Calculated properties

DFT-PBEsol predicts that monoclinic Ca4H6BrCl in C2/m (+3% uniaxial strain along [010], other dimensions held) has a direction-averaged hole mass m_h (harmonic mean) of 0.210 m₀, a strain energy per atom of 2.738 meV per atom and a σ_uniaxial (tensile > 0) of 2.571 GPa. DFT-PBEsol predicts that tetragonal Sr2Sc2O5 in P4/mmm (-3% uniaxial strain along [100], other dimensions held) (remark: doubtful) has a direction-averaged hole mass m_h (harmonic mean) of 1.115 m₀. HSE06+D3 gives orthorhombic H5NCl2 in Imm2 (+1.8% shear strain between [010] and [001]) (remark: doubtful) a direction-averaged hole mass m_h (harmonic mean) of 1.779 m₀. DFT-PBEsol gives BaCa4Te3Se2 in Cm (+2.4% biaxial strain in the (010) plane) a direction-averaged hole mass m_h (harmonic mean) of 0.355 m₀, a strain energy per atom of 8.445 meV per atom and a mean in-plane stress (negative in compression) of 1.779 GPa. DFT-PBEsol predicts that monoclinic TiGeO4 in P21/c has a direction-averaged hole mass m_h (harmonic mean) of 1.689 m₀. r2SCAN+rVV10 gives monoclinic C2H2Cl4 in P21/c (remark: doubtful) a direction-averaged hole mass m_h (harmonic mean) of 2.782 m₀. DFT-PBEsol gives rhombohedral GaIn4AsP4 in R3m a direction-averaged hole mass m_h (harmonic mean) of 0.096 m₀. DFT-r2SCAN predicts that Ga3Al5Sb7As in R3m has a direction-averaged hole mass m_h (harmonic mean) of 0.146 m₀. r2SCAN+D3(BJ) predicts that monoclinic As2Se3 in C2/m (at 4.5 GPa) has a direction-averaged hole mass m_h (harmonic mean) of 0.216 m₀. rSCAN predicts that B5AlN4P2 in R3 (+0.5% biaxial strain in the (0001) plane) has a direction-averaged hole mass m_h (harmonic mean) of 0.812 m₀, a strain energy per atom of 0.867 meV per atom and a mean in-plane stress (negative in compression) of 3.330 GPa. DFT-PBEsol predicts that RbCuGe2 in P42/mmc (remark: doubtful: it relaxed to a cell whose proportions differ from the given one's by over 8%) has a direction-averaged hole mass m_h (harmonic mean) of 0.179 m₀. DFT-r2SCAN predicts that Ca2SiTe4 in P21/m has a direction-averaged hole mass m_h (harmonic mean) of 0.428 m₀. r2SCAN+D3(BJ)-ATM gives monoclinic C3H9ClSi in P21/m (at 2 GPa) (remark: doubtful) a direction-averaged hole mass m_h (harmonic mean) of 1.593 m₀. LMBJ gives hexagonal KScS2 in P63/mmc a direction-averaged hole mass m_h (harmonic mean) of 0.766 m₀. r2SCAN+rVV10 gives triclinic C14H12N2O4 in P-1 (-0.8% biaxial strain in the (001) plane) a direction-averaged hole mass m_h (harmonic mean) of 3.500 m₀, a strain energy per atom of 0.037 meV per atom and a mean in-plane stress (negative in compression) of -0.098 GPa. DFT-r2SCAN gives monoclinic Na4Y2ScInSe8 in C2/m a direction-averaged hole mass m_h (harmonic mean) of 0.432 m₀.